Compound & Case & Functional & Remark & Result \\
\hline
slab model of the orthorhombic Pca21 ZrO2 (001) surface (free-standing, 4 cation layers) & polar axis c, 1×2 cell, with 1 × (O²⁻ added on the positive face and O²⁻ taken off on the negative face) per 53 Å² cell & r²SCAN+rVV10 & not checked against measurements; it may have no barrier to the lower form; only metastable; the k-mesh can miss a band edge & ionization potential E_vac − E_VBM at the positively polarized surface 6.46 eV; ionization energy of the negative polar surface 7.32 eV; E_ea (positively polarised face) 3.22 eV; P− surface electron affinity 4.09 eV; calculated E_gap (counting any surface states) 3.24 eV \\
slab model of the orthorhombic Pca21 Hf0.5Zr0.5O2 (111) surface (free-standing, 5 cation layers) & polar axis c, Hf and Zr in alternate planes, with 2 × (F⁻ added on the positive face and O replaced by F on the negative face) per 45 Å² cell & r²SCAN+rVV10 & not checked against measurements; it may have no barrier to the lower form; only metastable; the k-mesh can miss a band edge & ionization potential E_vac − E_VBM at the positively polarized surface 6.66 eV; ionization energy of the negative polar surface 6.53 eV; E_ea (positively polarised face) 2.52 eV; P− surface electron affinity 2.40 eV; calculated E_gap (counting any surface states) 4.13 eV \\
a free-standing (101) film of 5 cation layers cut from tetragonal (P42/nmc) HfO2 & indexed on a 3.6 × 3.6 × 5.2 Å cell, with 5 H2O taken up on each face per 45 Å² cell & r²SCAN+rVV10 & not checked against measurements; it may have no barrier to the lower form; some molecules are loosely bound and turn easily; sensitive to the arrangement of H; only metastable; the k-mesh can miss a band edge & VBM depth below the mean vacuum level of the two faces 6.63 eV; electron affinity averaged over both surfaces 1.80 eV; calculated E_gap (counting any surface states) 4.84 eV \\